Simulation summary

- vanadium(IV) telluride (P63mc, #186), P = 2 GPa: rev-vdW-DF2 near-Fermi-level density of states (DOS, window half-width ≈ 0.2 eV) 0.720 states/eV per atom, near-EF spin polarization -1.55 %, local orbital moment on the most magnetic species -0.010 μB
- germanium(II) sulfide (Imma, #74), P = 1.5 GPa: PBEsol+D3(BJ)+SOC near-Fermi-level density of states (DOS, window half-width ≈ 0.2 eV) 0.045 states/eV per atom
- Ba2RuFeO6 (Fm-3m, #225), uniaxial [111] strain of -0.75%: v2-sregTM near-Fermi-level density of states (DOS, window half-width ≈ 0.2 eV) 0.504 states/eV per atom, near-EF spin polarization 68.57 %, largest local spin magnetic moment μ_spin 3.904 μB
- Co2PtAl4 (R-3m, #166): HSE near-Fermi-level density of states (DOS, window half-width ≈ 0.2 eV) 0.263 states/eV per atom, G_VRH 102.9 GPa, VRH-averaged elastic modulus E 256.9 GPa, elastic constant C11 321.8 GPa, elastic constant C12 101.0 GPa, elastic constant C13 97.86 GPa
- Ba2TiMoO6 (Fm-3m, #225): GGA-PBEsol near-Fermi-level density of states (DOS, window half-width ≈ 0.2 eV) 0.324 states/eV per atom, G_VRH 107.9 GPa, VRH-averaged elastic modulus E 271.3 GPa, elastic constant C11 335.5 GPa, elastic constant C12 111.1 GPa, elastic constant C44 105.2 GPa
- CaNi4Ga3 (R-3m, #166): vdW-DF-cx near-Fermi-level density of states (DOS, window half-width ≈ 0.2 eV) 0.547 states/eV per atom
- TiMoRu2 (P4/mmm, #123): r²SCAN (remark: doubtful: the average over energy may be far from the value at the Fermi level itself, and can even change the other way) near-Fermi-level density of states (DOS, window half-width ≈ 0.2 eV) 0.702 states/eV per atom
- tungsten digermanide (I4/mmm, #139), biaxially strained by -1.2% in the (110) plane: optB88-vdW near-Fermi-level density of states (DOS, window half-width ≈ 0.2 eV) 0.306 states/eV per atom, Fermi-surface average of vF 4.445 10⁵ m/s, elastic strain energy 5.255 meV atom⁻¹, average of the two in-plane principal stresses (tension taken as positive) -4.732 GPa
- Ta2Mn3Al (Cmmm, #65), biaxially strained by +1.2% in the (001) plane: GGA-PBEsol near-Fermi-level density of states (DOS, window half-width ≈ 0.2 eV) 0.744 states/eV per atom, near-EF spin polarization -74.49 %, largest local spin magnetic moment μ_spin 0.818 μB, elastic strain energy 4.774 meV atom⁻¹, average of the two in-plane principal stresses (tension taken as positive) 4.802 GPa
- RuNiAl2 (P4/mmm, #123): LDA near-Fermi-level density of states (DOS, window half-width ≈ 0.2 eV) 0.345 states/eV per atom, Fermi-surface average of vF 5.382 10⁵ m/s
- Cr2GeN (P63/mmc, #194): v2-sregTM near-Fermi-level density of states (DOS, window half-width ≈ 0.2 eV) 0.674 states/eV per atom, near-EF spin polarization 21.57 %, largest local spin magnetic moment μ_spin 2.176 μB
- Nb5W4Ta (P4/mmm): r²SCAN near-Fermi-level density of states (DOS, window half-width ≈ 0.2 eV) 0.822 states/eV per atom, elastic constant C11 349.9 GPa, elastic constant C12 171.9 GPa, elastic constant C13 167.8 GPa, elastic constant C33 332.7 GPa
- Ba2CuP2 (Cmc21): GGA-PBEsol near-Fermi-level density of states (DOS, window half-width ≈ 0.2 eV) 0.618 states/eV per atom
- TaRhCoPt (Pmmm, #47), uniaxial [001] strain of +1%: GGA-PBEsol near-Fermi-level density of states (DOS, window half-width ≈ 0.2 eV) 0.532 states/eV per atom, Fermi-surface average of vF 3.235 10⁵ m/s, near-EF spin polarization -21.94 %, largest local spin magnetic moment μ_spin 0.685 μB, magnetocrystalline anisotropy energy (positive for an easy axis) -0.055 meV atom⁻¹, K_MCA (> 0 for an easy axis) -0.635 MJ/m³
- Ni3Sb2 (Ibam, #72): GGA-PBEsol near-Fermi-level density of states (DOS, window half-width ≈ 0.2 eV) 0.498 states/eV per atom, G_VRH 30.59 GPa, VRH-averaged elastic modulus E 85.16 GPa, isotropic Poisson ratio (VRH) 0.392, polycrystalline longitudinal sound velocity 4.355 km/s, shear sound speed (polycrystalline) 1.838 km/s
- Hf3S3Se2Te (P3m1, #156): r2SCAN+rVV10 near-Fermi-level density of states (DOS, window half-width ≈ 0.2 eV) 0.161 states/eV per atom
- elemental iodine (I4/mmm, #139): GW (G0W0 from PBEsol) near-Fermi-level density of states (DOS, window half-width ≈ 0.2 eV) 0.469 states/eV per atom, Fermi-surface average of vF 13.31 10⁵ m/s
- Sc2N (P63mc): LDA near-Fermi-level density of states (DOS, window half-width ≈ 0.2 eV) 0.842 states/eV per atom
- ZrTaGa4 (P6/mmm, #191), fixed ZrScGa4 cell: r2SCAN-L near-Fermi-level density of states (DOS, window half-width ≈ 0.2 eV) 0.760 states/eV per atom
- Rh3In4 (R-3m, #166): HSE near-Fermi-level density of states (DOS, window half-width ≈ 0.2 eV) 0.387 states/eV per atom
- Pd4AuIn (C2/m, #12), biaxially strained by +1.6% in the (001) plane: r²SCAN near-Fermi-level density of states (DOS, window half-width ≈ 0.2 eV) 0.437 states/eV per atom, elastic strain energy 3.952 meV atom⁻¹, average of the two in-plane principal stresses (tension taken as positive) 2.526 GPa
- BaIn4Sb2 (C2/m, #12), strained +0.75% in shear between [001] and [010]: r²SCAN near-Fermi-level density of states (DOS, window half-width ≈ 0.2 eV) 0.260 states/eV per atom
- Sc4TiAsTe2 (P2/m): GGA-PBEsol (remark: not the ground state) near-Fermi-level density of states (DOS, window half-width ≈ 0.2 eV) 0.645 states/eV per atom, near-EF spin polarization -5.49 %, G_VRH 24.60 GPa, VRH-averaged elastic modulus E 65.30 GPa, largest local spin magnetic moment μ_spin 1.635 μB, isotropic Poisson ratio (VRH) 0.327
- AuCu2Li (I-4m2, #119), biaxially strained by +0.8% in the (110) plane: LDA near-Fermi-level density of states (DOS, window half-width ≈ 0.2 eV) 0.263 states/eV per atom, Fermi-surface average of vF 9.728 10⁵ m/s
- Au4Si (I-42m, #121): WC near-Fermi-level density of states (DOS, window half-width ≈ 0.2 eV) 0.117 states/eV per atom
- La2BiAs (P4/mmm, #123), P = 1 GPa: AM05 near-Fermi-level density of states (DOS, window half-width ≈ 0.2 eV) 0.122 states/eV per atom
- HNiS2 (Pmn21), on the lattice of HRhS2: optB88-vdW near-Fermi-level density of states (DOS, window half-width ≈ 0.2 eV) 0.385 states/eV per atom
- SrCaPd2Al4Si2 (C2, #5), biaxially strained by -2.4% in the (100) plane: HSE03+SOC near-Fermi-level density of states (DOS, window half-width ≈ 0.2 eV) 0.235 states/eV per atom
- elemental bismuth-I, strained +2.25% in shear between [1-100] and [11-20]: GGA-PBEsol (remark: doubtful: the k-mesh, or the interpolation on it, may be too coarse) near-Fermi-level density of states (DOS, window half-width ≈ 0.2 eV) 0.098 states/eV per atom
- Sc2MnMoO6 (R3, #146): r2SCAN+rVV10 near-Fermi-level density of states (DOS, window half-width ≈ 0.2 eV) 0.370 states/eV per atom, near-EF spin polarization 100 %, largest local spin magnetic moment μ_spin 4.370 μB
- WAl2 (I4/mmm, #139): r²SCAN near-Fermi-level density of states (DOS, window half-width ≈ 0.2 eV) 0.740 states/eV per atom, Fermi-surface average of vF 3.951 10⁵ m/s
- BaRu2Ga5 (Immm, #71), biaxially strained by -0.5% in the (001) plane: GGA-PBEsol near-Fermi-level density of states (DOS, window half-width ≈ 0.2 eV) 0.589 states/eV per atom, elastic strain energy 0.397 meV atom⁻¹, average of the two in-plane principal stresses (tension taken as positive) -0.670 GPa